Computed values

1. monoclinic (P21/c) HfO2 with Ca on 6.25% of the cation sites and compensating vacancies on 3.12% of the O sites, clamped to the polar phase's (001) plane at -2% biaxial strain, in its own lowest orientation, one quasi-random Hf30Ca2O62 cell: r2SCAN+rVV10 average Bader charge of Ca 1.56 e, average Bader charge of Hf 2.71 e, average Bader charge of O -1.36 e
2. a bilayer of GaSe-type Ga2SSe (Se-Ga-Ga-S from the bottom) on H-MoTe2 in AbA AccA stacking, sites lettered from the bottom, anions in capitals, strained to a common lattice: rev-vdW-DF2 (remark: not checked against measurements; sensitive to the choice of valence shells) energy relative to AbA BaaB stacking 73.97 meV per unit cell, d_int (distance between the layers' facing atomic planes) 3.969 Å
3. *CH3CHO → *CH3CO + *H on the Co/Si-terminated CoSi2(110) facet: RPBE//rev-vdW-DF2 (remark: not checked against measurements) reaction energy E_rxn, non-interacting separate adsorbates 0.41 eV
4. monoclinic Hf0.5Zr0.5O2, space group P21/c, with Y on 12.5% and Nb on 12.5% of cation sites, stress-free, Hf12Zr12Y4Nb4O64 SQS supercell, one configuration: DFT-PBEsol (remark: not checked against measurements) total energy difference with respect to the polar Pca2_1 polymorph -38.7 meV per formula unit
5. gas-phase dissociative electron attachment e⁻ + SeMe(NCO) → Se(NCO) + CH3⁻: B2GP-PLYP-D3(BJ)//ωB97X-D3(BJ) (remark: not checked against measurements) reaction threshold energy from thermochemistry at 0 K 2.58 eV
6. InGaZnO4 with an amorphous structure, O atom (bonded to 1 In, 1 Ga and 2 Zn at 1.90 to 2.23 Å), undefected host, quenched structure no. 3: HSE06 on r2SCAN geometries (remark: such values missed their lab check; a learned potential made the glass; the sign means little, as η is near 1) ¹⁷O C_Q 1.90 MHz
7. SiC (P6_3mc, hexagonal), single Shockley stacking fault (1,3) on (0001), 4H polytype, Zhdanov notation read towards the Si face: LDA on r2SCAN geometries electron potential-energy step across the fault, towards the cation face -0.001 eV
8. tetragonal (P42/nmc) HfO2 with Ta on 12.5% of the cation sites and N on 6.25% of the anion sites, stress-free, one quasi-random Hf28Ta4O60N4 cell: DFT-r2SCAN (remark: the same calculation in r2SCAN+rVV10 missed its lab check; the tetragonal cell is distorted, and is tetragonal only on average) total energy difference with respect to the polar Pca2_1 polymorph 57.2 meV per formula unit
9. Cu(553) slab (Fm-3m, cubic), unreconstructed (111) vicinal: DFT-PBEsol (remark: not checked against measurements) work function φ 4.70 eV; vs expt.: Cu (Fm-3m): work function 4.65 eV (clean metal electrode)
10. cation-codoped polar orthorhombic HfO2 containing Ca (6.25% of cation sites) and Mo (6.25% of cation sites), stress-free cell, one SQS of composition Hf28Ca2Mo2O64, uniform +P to -P reversal, polar ↔ spacer layers: DFT (LDA) (remark: the same calculation in r2SCAN+rVV10 missed its lab check; another path to the same state is lower; real films switch at far lower fields) theoretical intrinsic coercivity from the steepest slope of the polarization-reversal path, forward 15.1 MV/cm, intrinsic coercive field from the maximum slope of the switching path, backward 13.7 MV/cm
11. Sb_Nb in Nb(110) (site depth 2.2 Å): rev-vdW-DF2 (remark: this method missed its lab check on pure metals) E_subst for Sb replacing Nb, with μ(Sb) = E(SbH3, gas) − (3/2)E(H2, gas) and μ(Nb) = E(solid Nb) per atom -1.78 eV, segregation energy relative to the equivalent site 4.6 Å below the surface (negative if this site is favored) 0.52 eV
12. CCHCHCCCH2CC/Ir(211) adsorption system: r2SCAN+rVV10//rev-vdW-DF2 (remark: the same calculation in rev-vdW-DF2 missed its lab check) formation energy w.r.t. CH4(g) + H2(g) 8.88 eV
13. amorphous In-Zn-O with In:Zn = 2:1, O atom (bonded to 2 In and 1 Zn; to 3 In and 1 Zn without the defect; 2.64 Å from the defect) at interstitial H (charge -1; as H on metal; nearest metals In at 1.8 Å, In at 1.9 Å, Zn at 2.9 Å, In at 3.0 Å and Zn at 3.4 Å): LAK on r2SCAN geometries (remark: such values missed their lab check; a learned potential made the glass; usually not the lowest form at this charge) ¹⁷O C_Q -2.05 MHz
14. 5-atom Cu cluster on Ru(0001), with a full layer of H in fcc hollows, putative global minimum, unreacted with the surface: RPBE (remark: the same calculation in r2SCAN+rVV10 missed its lab check) per-atom dissociation energy of the supported cluster into isolated adatoms 0.43 eV, energy per atom relative to the bulk metal 0.72 eV, cohesive energy per atom of the adsorbed cluster, including its bonding to the surface, vs. free atoms (positive = bound) 2.32 eV
15. bromine adatom on iodine-precovered molybdenum (110) (6.2 × 10¹⁴ I atoms/cm²), supercell area of 1.12 nm²: RPBE//rev-vdW-DF2 (remark: the same calculation in rev-vdW-DF2 missed its lab check on clean surfaces) adsorption energy ΔE_ads (exothermic negative) -2.59 eV, coverage-induced change in adsorption energy from the clean surface (positive if weaker) 0.86 eV
16. chlorine adatom on the clean GaSb (110) surface, θ = 0.63 nm⁻²: r2SCAN+rVV10 (remark: a self-trapped state could be lower; the gap nearly closes, so it's sensitive to the cell and method) sum of the net atomic Bader charges over the adsorbate -0.64 e, vacuum level shift ΔE_vac due to adsorption 0.42 eV, adsorbate spin magnetic moment from Hirshfeld partitioning (absolute value) 0.01 μ_B
17. gas-phase S-loss channel [MoOS]⁺ → [MoO]⁺ + S: ωB97M-V//ωB97X-D3(BJ) (remark: not checked against measurements; a ground state's spin is unsure) D(0 K) 3.84 eV
18. zinc-blende GaAs (F-43m, cubic), Mg interstitial defect, 1E20 defects/cc, defect charge +2, free-carrier scattering off: PBEsol (partly with r2SCAN force constants) + T-matrix and Boltzmann transport (remark: the same calculation in r2SCAN missed its lab check on dopants that give free carriers; the defect's scattering is probably a little low) mean phonon-defect scattering rate at 0.5 THz (force-constant perturbation only) 0.0072 ns⁻¹, mean phonon-defect scattering rate at 1 THz (force-constant perturbation only) 0.18 ns⁻¹, mean phonon-defect scattering rate at 1.5 THz (force-constant perturbation only) 3.3 ns⁻¹, mean phonon-defect scattering rate at 2 THz (force-constant perturbation only) 34 ns⁻¹, mean phonon-defect scattering rate at 3 THz (force-constant perturbation only) 71 ns⁻¹, mean phonon-defect scattering rate at 4 THz (force-constant perturbation only) 91 ns⁻¹
19. gaseous SnBr3I, name: tribromoiodotin: B2GP-PLYP-D3(BJ)//ωB97X-D3(BJ) (remark: not checked against measurements; probably a little low, as the bonds to iodine come out too short) vertical electron affinity (VEA) 1.69 eV, first VDE of the corresponding monoanion 3.36 eV
20. amorphous TiO2 film surface with an areal OH density of 4.1/nm², reaction MoCl5 → MoCl4* + Cl* at a full inhibitor layer of acetylacetone (enol) (bound by Hacac + OH* → C5H7O2* + H2O; 2.0 per nm²), less one molecule per cell,, surface cell area 1.46 nm², p = 10 Pa: transition-state theory on HSE06-D3(BJ)//r2SCAN+rVV10 (remark: not checked against measurements; from a constrained structure, not a true saddle; one patch of a glass that a learned potential made; the true top may be higher; with estimated vibrations) log10 of the rate constant from the adsorbed state in s⁻¹ at 400 °C 6.9
21. reaction 2 RuH2(PF3)4(g) + 3 SiHCl3(g) + H2(g) → Ru2Si3(s) + 8 PF3(g) + 9 HCl(g): ωB97M(2) with measured sublimation enthalpies and rev-vdW-DF2's formation energy of the solid (remark: the same calculation in ωB97M-V missed its lab check) change in enthalpy on reaction, ΔH, at 298 K 8.72 eV
22. SiH2N(CH3)2(ads) → N(CH3)2(ads) + SiH2(ads) on δ-Ni2Si(100) with Ni termination, axes b < a < c: RPBE//rev-vdW-DF2 transition-state energy relative to the adsorbed reactant 1.48 eV
23. gaseous SiMe3(OH), name: hydroxytrimethylsilane: B2GP-PLYP-D3(BJ)//ωB97X-D3(BJ) (remark: not checked against measurements) vertical ionisation energy (VIE) 10.23 eV, IE_ad 9.32 eV
24. an O vacancy near the interface of Al2O3 on As-terminated In0.5Ga0.5As(001), 3.6 Å into the amorphous Al2O3 from interface 1, the upper As-terminated (001) face of In0.5Ga0.5As against Al2O3, at a site bonded to 3 Al: TASK (remark: one site in one model; shallow levels aren't counted) charge state stable throughout the band gap of In0.5Ga0.5As 0.00 e
25. the reaction CH3N(CH2)CH2CHN(C)CH3* → CH3N(C)CHCH2N(CH2)CH2* + H* on Al/Co-terminated CoAl(110): rev-vdW-DF2 (remark: not checked against measurements) reaction energy E_rxn, non-interacting separate adsorbates -0.25 eV
26. gaseous AsFBr2, name: dibromofluoroarsine: binary-encounter-Bethe (BEB) theory on Hartree-Fock orbitals with an ωB97M-V threshold (remark: not checked against measurements) total electron ionization cross section at 12 eV 0.304 Å², total electron ionization cross section at 15 eV 1.93 Å², total electron ionization cross section at 20 eV 4.67 Å², total electron ionization cross section at 30 eV 8.28 Å², total electron ionization cross section at 50 eV 11.0 Å², total electron ionization cross section at 70 eV 11.5 Å²
27. α-Al2O3(0001) (initially bare) at a coverage of 2.9 HF/nm², removal of one surface atom as H2O(g), 1.37 nm² supercell: r2SCAN+rVV10 (remark: not checked against measurements; an upper bound) lowest-energy removal cost among the sites examined, any ligands taken off the surface 2.77 eV
28. MoBr2 + Cl channel of gas-phase MoClBr2 dissociation: r2SCAN-D4//ωB97X-D3(BJ) (remark: not checked against measurements) bond cleavage energy at 0 K 4.02 eV
29. missing O atom near the interface of a Si4O5N2 film on Si(001), 1.9 Å into the amorphous Si4O5N2 from interface 1, total charge 0, reaction: Si-Si + H2 → Si-H + H-Si: r2SCAN+rVV10 (remark: one path at one site in one model; not checked against measurements) forward barrier height 1.77 eV, reverse barrier 2.11 eV, reaction energy, ΔE -0.34 eV
30. amorphous Ga-Zn oxide (Ga:Zn = 1:2), O atom (bonded to 4 Zn; 2.60 Å from the defect) at interstitial H (charge -1; as a hydroxyl; nearest metals Ga at 2.3 Å, Zn at 2.4 Å, Ga at 2.7 Å, Ga at 2.8 Å and Zn at 2.9 Å): DFT-r2SCAN (remark: not checked against measurements; a learned potential made the glass; metals trap two of the electrons, and in HSE06 such forms are almost never as stable as charge +1; without the cell's charged background, about 0.2 eV higher per unit of positive charge; with the core hole its sign may differ) O 1s BE shift (initial state only) vs. mean O BE of the defect-free film -0.38 eV, initial-state chemical shift of the O 1s XPS binding energy from the same atom's defect-free value -0.03 eV
31. nickel silicide (NiSi) (Pnma, orthorhombic), free-standing 0.67 nm thick (010) film, 4 ML, T = 300 K, I ∥ [001]: DFT-r2SCAN (remark: not checked against measurements) width-normalized ballistic conductance 4.21 G₀/nm, conductance per unit cross-section in the ballistic limit 0.489 ×10¹⁵ S/m², ballistic conductance per unit area relative to bulk 0.973, relative conductivity σ/σ_bulk (constant-τ approximation, same τ for both) 0.643
32. hexagonal La2O3 (P-3m1), Al on La's site next to interstitial H, in its lowest form at each charge: DD-r2SCAN (remark: not checked against measurements) relaxation volume in charge state +1 with the Fermi level at the valence band maximum -1.7 Å3, V_rel (q = +1, EF = CBM) -1.2 Å3, slope of defect formation energy vs. (001) biaxial tensile strain, charge state +1, Fermi level at VBM 225 meV/%, dE_f/dε for uniaxial stress ∥ [100] (ε > 0 in tension, q = +1, EF = E_VBM, min. over orientations) 9 meV/%, maximum strain derivative of the defect formation energy over orientations, uniaxial tension along [100], charge state +1, Fermi level at the VBM 61 meV/%